Calculated properties

| Formula | Space group | Case | Method | Remark | Result |
|---|---|---|---|---|---|
| orthorhombic BaI₂ | - | +1.5% uniaxial strain along [100] | GGA-PBE | - | strain energy 0.595 meV atom⁻¹; uniaxial stress (tension positive) 0.289 GPa |
| ilmenite-type MgSnO3 | R-3 | +0.75% uniaxial strain along [0001] | GGA-PBEsol | - | strain energy 0.317 meV atom⁻¹; uniaxial stress (tension positive) 1.465 GPa |
| TiO2(B) | C2/m | +2.4% uniaxial strain along [010] | Buckingham (force field) | - | strain energy 6.037 meV atom⁻¹; uniaxial stress (tension positive) 6.609 GPa |
| PtNiAlAs | Pmn2₁ | +0.75% biaxial strain in the (001) plane | PET-MAD-S 1.6 (machine-learned potential) | - | strain energy 0.577 meV atom⁻¹; mean biaxial stress (tension positive) 0.830 GPa |
| Be₂Si | Fm-3m | +1% biaxial strain in the (001) plane | SevenNet-l3i5 (machine-learned potential) | - | strain energy 0.449 meV atom⁻¹; mean biaxial stress (tension positive) 0.604 GPa |
| BiTe | R-3m | +2.25% biaxial strain in the (0001) plane | PET-MAD-S 1.6 (machine-learned potential) | doubtful: it relaxed to a cell whose proportions differ from the given one's by over 8% | strain energy 2.563 meV atom⁻¹; mean biaxial stress (tension positive) 0.460 GPa |
| V₂TaMoO₈ | Cmmm | -0.75% uniaxial strain along [100] | SevenNet-l3i5 (machine-learned potential) | - | strain energy 0.023 meV atom⁻¹; uniaxial stress (tension positive) -0.454 GPa |
| WTe₂ | - | sheet, +1.6% uniaxial strain in its plane, at right angles to a shortest lattice vector, other dimensions held | PET-OMat-S (machine-learned potential) | - | strain energy 2.661 meV atom⁻¹; in-plane uniaxial stress (+ tensile, − compressive) 1.371 N/m |
| HfNiGeSi | Pm | -2.4% biaxial strain in the (001) plane | PET-OMat-S (machine-learned potential) | - | strain energy 9.891 meV atom⁻¹; mean biaxial stress (tension positive) -4.409 GPa |
| IrIn₂ | Fddd | -1.6% biaxial strain in the (010) plane | SevenNet-0 (machine-learned potential) | - | strain energy 1.682 meV atom⁻¹; mean biaxial stress (tension positive) -0.834 GPa |
| YSc₂N₃ | P4/mmm | +1.5% biaxial strain in the (100) plane | DFT-LDA | - | strain energy 7.178 meV atom⁻¹; mean biaxial stress (tension positive) 6.563 GPa |
| B20 CoSi | P213 | +0.5% biaxial strain in the (111) plane | GFN1-xTB (tight binding) | - | strain energy 0.495 meV atom⁻¹; mean biaxial stress (tension positive) 1.385 GPa |
| InAlAsSb | R3m | -1.2% biaxial strain in the (0001) plane | GGA-PBE | - | strain energy 2.763 meV atom⁻¹; mean biaxial stress (tension positive) -1.290 GPa |
| CsBa2AsCl2 | P-6m2 | +1.5% uniaxial strain along [11-20] | GGA-PBE | - | strain energy 0.712 meV atom⁻¹; uniaxial stress (tension positive) 0.411 GPa |
| Ir₂Pb₂O₇ | Fd-3m | +2% biaxial strain in the (111) plane, other dimensions held | PET-OMat-S+D3(BJ) (machine-learned potential) | - | strain energy 12.18 meV atom⁻¹; mean biaxial stress (tension positive) 7.414 GPa |
| Ru2Cl3Br3 | Pm | +1% biaxial strain in the (001) plane | PBE+D3(BJ) | - | strain energy 1.051 meV atom⁻¹; mean biaxial stress (tension positive) 0.554 GPa |
| CoCdSb₂S₂ | Pm | -3% biaxial strain in the (001) plane, other dimensions held | PET-OMat-S (machine-learned potential) | - | strain energy 21.17 meV atom⁻¹; mean biaxial stress (tension positive) -5.690 GPa |
| Mg₅ZnO₆ | C2/m | -3.6% uniaxial strain along [100], other dimensions held | rigid-ion Morse (force field) | - | strain energy 13.39 meV atom⁻¹; uniaxial stress (tension positive) -13.59 GPa |
| HfTiTaN3 | P-3m1 | +1.5% biaxial strain in the (0001) plane, other dimensions held | CHGNet 0.3.0 (machine-learned potential) | - | strain energy 6.835 meV atom⁻¹; mean biaxial stress (tension positive) 7.058 GPa |
| Ge₂N₂O | Cmc2₁ | +1% biaxial strain in the (001) plane | GGA-PBE | - | strain energy 1.698 meV atom⁻¹; mean biaxial stress (tension positive) 1.902 GPa |
| 6H-Ba₄Ta₂O₉ | P6₃/m | -1.2% biaxial strain in the (0001) plane | GGA-PBEsol | - | strain energy 2.375 meV atom⁻¹; mean biaxial stress (tension positive) -1.841 GPa |
| Li4AgF5 | C2/m | +1.5% biaxial strain in the (001) plane | GGA-PBE | - | strain energy 1.395 meV atom⁻¹; mean biaxial stress (tension positive) 1.357 GPa |
| Al₂AsSb | R3m | -0.75% biaxial strain in the (0001) plane | DFT-LDA | - | strain energy 1.289 meV atom⁻¹; mean biaxial stress (tension positive) -1.035 GPa |
| Al₃P₂As | P3m1 | -1.2% biaxial strain in the (0001) plane | GGA-PBEsol | - | strain energy 3.531 meV atom⁻¹; mean biaxial stress (tension positive) -2.199 GPa |